Computed values

Ir2Pb in #62 | PBEsol | calculated bandgap: 0.00 eV
InAl2Sb3 in #44, shear strain of +2.25% between the [010] and [100] directions | r²SCAN | calculated bandgap: 1.22 eV
MgSc4Co5 in P4/mmm | optB88-vdW | calculated bandgap: 0.00 eV
Mo3Pt5 in Cmmm | PBEsol | calculated bandgap: 0.00 eV